First-principles data

NbN (niobium(III) nitride) (P-6m2), Ru atom occupying a Nb lattice site, chemical potentials bounded by the elemental phases or spontaneous vacancy formation, competing compounds not considered | PBEsol on r2SCAN geometries (remark: not checked against measurements) | solution energy of Ru under Nb-rich conditions, relative to bulk Ru: 3.72 eV | solution energy of Ru under N-rich conditions, relative to bulk Ru: 1.06 eV
Mo2N (dimolybdenum nitride) (I41/amd), W atom occupying a Mo lattice site, chemical potentials bounded by the elemental phases or spontaneous vacancy formation, competing compounds not considered | DFT (r2SCAN) (remark: not checked against measurements; the host's order may not be its lowest; the perfect host can distort, which makes this less sure; may not be converged with the cell's size) | solution energy of W under Mo-rich conditions, relative to bulk W: -0.49 eV | solution energy of W under N-rich conditions, relative to bulk W: -0.51 eV